{"compound": "hexagonal Ba2SrZn6", "space_group": "P6/mmm", "method": "r2SCAN meta-GGA", "interband ε2 (0.5 eV)": 57, "interband ε2 (0.75 eV)": 39, "interband ε2 (1 eV)": 32, "interband ε2 (1.25 eV)": 22, "interband ε2 (1.5 eV)": 15, "interband ε2 (2 eV)": 7.6}
{"compound": "SrCu2GaAl", "space_group": "Imm2", "method": "r2SCAN meta-GGA", "reflectance (450 nm) [%]": 60, "reflectance (550 nm) [%]": 66, "reflectance (633 nm) [%]": 67, "reflectance (650 nm) [%]": 66}